DFT results

With r2SCAN+rVV10, we obtain for C₄H₆N₇NaO₂ (space group P2₁/c) an average Bader volume of Na of 9.1 Å^3, an average Bader volume of C of 6.8 Å^3, an average Bader volume of O of 17.8 Å^3, an average Bader volume of N of 13.4 Å^3 and an average Bader volume of H of 3.6 Å^3.
Calculations on Fe₆ZnInN₂ (space group R3̄m) with DFT-r2SCAN yield an average Bader volume of Fe of 11.2 Å^3, an average Bader volume of Zn of 14.2 Å^3, an average Bader volume of In of 17.1 Å^3 and an average Bader volume of N of 8.8 Å^3.
Calculations on TiSn₉O₂₀ (space group C2/m) with DFT-r2SCAN yield an average Bader volume of Ti of 7.0 Å^3, an average Bader volume of Sn of 9.9 Å^3 and an average Bader volume of O of 13.1 Å^3.
Calculations on YSc₅Ni₄ (space group P4/mmm) with DFT-r2SCAN yield an average Bader volume of Y of 29.7 Å^3, an average Bader volume of Sc of 12.9 Å^3 and an average Bader volume of Ni of 21.8 Å^3.